With TASK, we obtain for a Ge vacancy near the SiO₂/Ge(001) interface (7.7 Å into the Ge from interface 1, at a site bonded to 4 Ge) (remark: one site in one model; shallow levels aren't counted) a stable charge with the Fermi level at the VBM of Ge of -1 e and a stable charge with the Fermi level at the CBM of Ge of -3 e.

Calculations on an O vacancy with added N near the interface of Al2O3 on Ge(001) (0.4 Å into the amorphous Al2O3 from interface 1, the upper (001) face of Ge against Al2O3) with HISS (remark: one site in one model; shallow levels aren't counted) yield a stable charge with the Fermi level at the VBM of Ge of 1 e and a stable charge with the Fermi level at the CBM of Ge of -1 e.